Computed values

* hexagonal SiC (carborundum) (P63mc), Ni replacing Si at an edge-type threading dislocation with an a-type Burgers vector, 4H polytype, b = 1/3⟨11-20⟩, line direction [0001], slip plane (1-100), lowest-energy core found, defect spacing 10.1 Å along the line: r2SCAN (remark: this method missed its lab check in Si; may not be converged with the cell's size; a better reconstructed core would probably bind less) binding energy to the dislocation in charge state -1 (positive = attractive) 2.53 eV, binding energy to the dislocation in charge state 0 (positive = attractive) 2.74 eV